crystal  symmetry  system  method  result
AgGa2Ge  P4/mmm  on the lattice of MgGa2Ge  rVV10  DOS near E_F (about ±0.2 eV) 0.365 states/eV per atom
BaLaCu4  P6/mmm, hexagonal  on the lattice of BaLaZn4  r2SCAN  DOS near E_F (about ±0.2 eV) 0.547 states/eV per atom; isotropically averaged Drude plasma energy 3.737 eV; basal-plane Drude plasma energy ħω_p 4.401 eV; intraband plasma energy for polarisation parallel to the c axis 1.780 eV; direction-averaged ρλ 18.61 10⁻¹⁶ Ω m²; in-plane ρλ product 13.96 10⁻¹⁶ Ω m²
Cu2Al  C2/m  on the lattice of Ag2Al  SG4  DOS near E_F (about ±0.2 eV) 0.341 states/eV per atom
MgIr2Ga  P4/mmm  -1.5% biaxial strain in the (100) plane  r2SCAN  DOS near E_F (about ±0.2 eV) 0.244 states/eV per atom; ⟨v_F⟩ 9.751 10⁵ m/s; ΔE vs. the undeformed cell 8.164 meV atom⁻¹; average in-plane stress (tensile positive) -6.396 GPa
Cu4Si  I4/m, tetragonal  +0.75% uniaxial strain along [001]  OFR2  DOS near E_F (about ±0.2 eV) 0.259 states/eV per atom; ΔE vs. the undeformed cell 0.277 meV atom⁻¹; axial stress under uniaxial loading (tensile positive) 0.837 GPa
Sc2PdAg  Fm-3m, cubic  -  optB86b-vdW  DOS near E_F (about ±0.2 eV) 0.820 states/eV per atom; ⟨v_F⟩ 4.628 10⁵ m/s
inverse Heusler Fe2CoGa  -  -  HSE06  DOS near E_F (about ±0.2 eV) 0.438 states/eV per atom; spin polarisation of the electronic states near the Fermi level -48.27 %; largest single-site spin moment (m_max) 3.107 μ_B
YCuMnGe2  I-4m2, tetragonal  -  PBEsol  DOS near E_F (about ±0.2 eV) 0.527 states/eV per atom; spin polarisation of the electronic states near the Fermi level -26.09 %; largest single-site spin moment (m_max) 2.779 μ_B
TiRhCu  C2/c  -  rev-vdW-DF2  DOS near E_F (about ±0.2 eV) 0.508 states/eV per atom
LaAu2ZnGe  I-4m2, tetragonal  -  r²SCAN+SOC  DOS near E_F (about ±0.2 eV) 0.393 states/eV per atom
HfCuSi2  P4/nmm, tetragonal  +2.4% biaxial strain in the (001) plane  HSE06  DOS near E_F (about ±0.2 eV) 0.331 states/eV per atom; ΔE vs. the undeformed cell 13.55 meV atom⁻¹; average in-plane stress (tensile positive) 5.735 GPa
MgSc2B6  P6/mmm, hexagonal  -  r²SCAN+SOC  DOS near E_F (about ±0.2 eV) 0.189 states/eV per atom
ScRhPdCd  F-43m, cubic  on the lattice of ScRhNiCd  r²SCAN+rVV10  DOS near E_F (about ±0.2 eV) 0.504 states/eV per atom; ⟨v_F⟩ 3.994 10⁵ m/s
FeRuRhGe  F-43m, cubic  -  r2SCAN  DOS near E_F (about ±0.2 eV) 0.544 states/eV per atom; ⟨v_F⟩ 2.701 10⁵ m/s; spin polarisation of the electronic states near the Fermi level -38.53 %; largest single-site spin moment (m_max) 3.272 μ_B
δ′-Ti2N  I41/amd  -3% biaxial strain in the (100) plane  LDA  DOS near E_F (about ±0.2 eV) 0.440 states/eV per atom; ΔE vs. the undeformed cell 30.10 meV atom⁻¹; average in-plane stress (tensile positive) -13.66 GPa
HfTiAu2  P4mm  -0.75% biaxial strain in the (001) plane  r²SCAN+D3(BJ)-ATM  DOS near E_F (about ±0.2 eV) 0.483 states/eV per atom; ⟨v_F⟩ 4.652 10⁵ m/s; ΔE vs. the undeformed cell 1.233 meV atom⁻¹; average in-plane stress (tensile positive) -1.505 GPa